{"compound": "amorphous In-Zn oxide (In:Zn = 1:5)", "system": "Zn atom (bonded to 4 O; to 5 O without the defect; 3.19 Å from the defect) at interstitial H (charge -1; as a hydroxyl; nearest metals Zn at 2.4 Å, Zn at 2.4 Å, Zn at 2.5 Å, Zn at 2.6 Å and Zn at 2.6 Å)", "method": "r2SCAN meta-GGA", "remark": "not checked against measurements; a learned potential made the glass; it may ionize in a larger cell; metals trap two of the electrons, and in HSE06 such forms are almost never as stable as charge +1; includes a lasting rearrangement of the glass; without the cell's charged background, about 0.2 eV higher per unit of positive charge; with the core hole its sign may differ", "initial-state Zn 1s core-level shift (CLS) from the mean Zn binding energy in the defect-free film [eV]": 0.11, "ΔEB(Zn 1s, initial state) with respect to the same site in the defect-free cell [eV]": 0.14}
{"compound": "amorphous In-Zn oxide (In:Zn = 1:2)", "system": "Zn atom (neighbours O at 1.98, 1.99 and 2.01 Å; H at 1.76 Å; nearest metal Zn at 2.96 Å; 1.76 Å from the defect) at an O vacancy holding two H (charge +2; as one H on metal and a hydroxyl; the missing O was bonded to 1 In and 3 Zn; nearest metals Zn at 1.9 Å, Zn at 2.0 Å, In at 2.2 Å, Zn at 2.2 Å and Zn at 2.8 Å)", "method": "r2SCAN meta-GGA", "remark": "not checked against measurements; a learned potential made the glass; without the cell's charged background, about 0.2 eV higher per unit of positive charge; with the core hole its sign may differ", "initial-state Zn 1s core-level shift (CLS) from the mean Zn binding energy in the defect-free film [eV]": 0.76, "ΔEB(Zn 1s, initial state) with respect to the same site in the defect-free cell [eV]": 0.46}
{"compound": "amorphous In-Ga-Zn-O (In:Ga:Zn = 1:3:6)", "system": "Zn atom (bonded to 4 O; 3.86 Å from the defect) at an O vacancy with one H 3.6 Å away (charge -1; as H on metal; the missing O was bonded to 4 Zn; the metals nearest to the vacant site are Zn at 1.6 Å, In at 1.6 Å, Zn at 1.9 Å, Zn at 3.3 Å and Zn at 3.5 Å)", "method": "r2SCAN meta-GGA", "remark": "not checked against measurements; a learned potential made the glass; metals trap two of the electrons, and in HSE06 such forms are almost never as stable as charge +1; without the cell's charged background, about 0.2 eV higher per unit of positive charge; with the core hole its sign may differ", "initial-state Zn 1s core-level shift (CLS) from the mean Zn binding energy in the defect-free film [eV]": 0.04, "ΔEB(Zn 1s, initial state) with respect to the same site in the defect-free cell [eV]": -0.03}
{"compound": "amorphous Ga-Zn oxide (Ga:Zn = 1:5)", "system": "Zn atom (bonded to 4 O; 2.30 Å from the defect) at interstitial H (charge +1; as a hydroxyl; nearest metals Zn at 2.3 Å, Zn at 2.3 Å, Zn at 2.5 Å, Zn at 2.6 Å and Zn at 2.6 Å)", "method": "r2SCAN meta-GGA", "remark": "not checked against measurements; a learned potential made the glass; without the cell's charged background, about 0.2 eV higher per unit of positive charge; with the core hole its sign may differ", "initial-state Zn 1s core-level shift (CLS) from the mean Zn binding energy in the defect-free film [eV]": -0.05, "ΔEB(Zn 1s, initial state) with respect to the same site in the defect-free cell [eV]": 0.27}
{"compound": "amorphous In-Zn oxide (In:Zn = 1:3)", "system": "Zn atom (bonded to 4 O; 2.59 Å from the defect) at interstitial H (charge -1; as a hydroxyl; nearest metals In at 2.5 Å, Zn at 2.5 Å, Zn at 2.6 Å, Zn at 2.6 Å and Zn at 2.7 Å)", "method": "r2SCAN meta-GGA", "remark": "not checked against measurements; a learned potential made the glass; it may ionize in a larger cell; metals trap two of the electrons, and in HSE06 such forms are almost never as stable as charge +1; includes a lasting rearrangement of the glass; without the cell's charged background, about 0.2 eV higher per unit of positive charge; with the core hole its sign may differ", "initial-state Zn 1s core-level shift (CLS) from the mean Zn binding energy in the defect-free film [eV]": 0.38, "ΔEB(Zn 1s, initial state) with respect to the same site in the defect-free cell [eV]": -0.07}
{"compound": "amorphous In-Ga-Zn-O (In:Ga:Zn = 2:1:2)", "system": "Zn atom (bonded to 4 O; 2.43 Å from the defect) at interstitial H (charge -1; as a hydroxyl; nearest metals Zn at 2.4 Å, Zn at 2.5 Å, In at 2.7 Å, In at 2.9 Å and In at 3.0 Å)", "method": "r2SCAN meta-GGA", "remark": "not checked against measurements; a learned potential made the glass; it may ionize in a larger cell; metals trap two of the electrons, and in HSE06 such forms are almost never as stable as charge +1; includes a lasting rearrangement of the glass; without the cell's charged background, about 0.2 eV higher per unit of positive charge; with the core hole its sign may differ", "initial-state Zn 1s core-level shift (CLS) from the mean Zn binding energy in the defect-free film [eV]": -0.09, "ΔEB(Zn 1s, initial state) with respect to the same site in the defect-free cell [eV]": 0.06}